- TaW6 (I4/mmm, no. 139): EAM (force field) volume 16 Å^3/atom
- GeNa6S (P-6m2, no. 187), at 1 GPa: GGA-PBEsol unit-cell edge length a 5.014 Å, unit-cell parameter c 8.849 Å, calculated density 2.091 g/cc, average nearest-neighbor distance ⟨dNN⟩ 2.886 Å, distance from sodium to the closest atom in its first coordination shell 2.839 Å, longest Na–X distance (X = first-shell neighbor) 3.301 Å
- CoMoNiSi6 (I4mm, no. 107): GGA-PBE calculated density 5.049 g/cc, average nearest-neighbor distance ⟨dNN⟩ 2.341 Å, unit-cell edge length a 3.641 Å, unit-cell parameter c 18.95 Å, average of the 8 shortest interatomic distances from the Mo site 2.609 Å
- Sn2GeSi (C2/m), +4.5% biaxial strain in the (100) plane: GGA-PBE elastic strain energy 37.57 meV/atom, half-trace of the in-plane stress tensor (compression negative) 4.311 GPa
- GeHfO8Sn2 (Pmmm, no. 47), +1.6% biaxial strain in the (100) plane, other dimensions held: GGA-PBEsol elastic strain energy 7.470 meV/atom, half-trace of the in-plane stress tensor (compression negative) 6.131 GPa
- tetragonal tungstia (P4/nmm, no. 129), +0.75% biaxial strain in the (001) plane: DFT-LDA (remark: doubtful) harmonic average of the effective mass of holes over crystal directions 1.696 m_0
- HfCoNiSi2 (I-4m2), -2.4% biaxial strain in the (001) plane: DFT-LDA electronic density of states near the Fermi level (within about 0.2 eV) 0.682 states/eV per atom
- MgAl2O4 spinel (Fd-3m): DFT-LDA (remark: doubtful: it includes the strain energy of another functional's geometry) ΔHf -3.4 eV/atom [experiment: formation enthalpy -2300.3 kJ/mol (spinel, 298 K)]